| Compound | Space group | Case | Method | Result |
|---|---|---|---|---|
| MgLaSn | P6<sub>3</sub>/mmc | substitutional indium on the magnesium site, 1 in 12 | mBEEF | average DOS within approximately ±0.4 eV of the Fermi level 0.529 states/eV per atom |
| Hf3Ti2N5 | I4/mmm | Sn substituting for Hf (site 2 of 2), 1 in 15 | r²SCAN+rVV10 | average DOS within approximately ±0.4 eV of the Fermi level 0.371 states/eV per atom |
| GaAl2N2P | P3m1 | (11-20) surface, 8.3 Å film | HISS | calculated VBM–CBM gap 1.81 eV |
| copper(II) tantalate (CuTa<sub>2</sub>O<sub>6</sub>) | Imm2 | substitutional silver on the copper site, 1 in 4 | HSE06 | calculated E<sub>LUMO</sub> − E<sub>HOMO</sub> 0.158 eV; maximum local spin moment 0.712 Bohr magnetons |